First-principles data

Task: estimate the SCAN result for ScInAl2N4 in No. 6.
Answer: theoretical band gap 2.63 eV

Task: estimate the PET-OMat-S (machine-learned potential) result for Cd4S2SeTe in No. 160 ((0001) plane strained biaxially by -1%).
Answer: volume 29.1 Å³/atom

Task: estimate the DFT-PBE result for HfTiSi2O8 in No. 6 ((001) plane strained biaxially by -3%).
Answer: lattice constant a 4.316 Å, lattice constant b 2.829 Å, lattice constant c 9.356 Å, density 5.966 g/cm³, mean distance to the nearest neighbour 1.852 Å and shortest distance from Ti to its first shell of neighbours 1.901 Å

Task: estimate the DFT-PBEsol result for BYNO in No. 123.
Answer: density 6.135 g/cm³, mean distance to the nearest neighbour 2.207 Å, lattice constant a 5.949 Å, lattice constant c 4.226 Å and mean distance from the Nb site to its 6 nearest neighbours 2.009 Å
Experiment gives Ba2YNbO6 (Fm-3m) a density of 6.11 g/cm³.